DFT results

Calculations on iPrOH adsorbed on Si(100)-(2×1), with one F on each dimer atom (coverage 0.85 per nm², intact) with r2SCAN+rVV10 yield a shortest non-bonded adsorbate O to surface Si distance of 3.05 Å and a largest Δr(C–O) upon adsorption of 0.023 Å.